Crystal & System & Method & Remark & Energy change for the same dissociation from isolated reactants to the lowest-energy product found, in any bonding arrangement [eV] \\
\hline
rutile-structured GeO$_2$ (110) surface without adsorbates & etch step *GeBr2 + HBr(g) → *GeBr2-Br + H (on 1 O) (HBr splitting its H-Br bond; once the site has reacted with 2 HBr), computational cell spanning 1.07 nm² in the surface plane & rev-vdW-DF2//r2SCAN+rVV10 & not checked against measurements; an adsorbed atom ends beneath the surface; other bonds change too; sensitive to the slab's thickness & -1.20 \\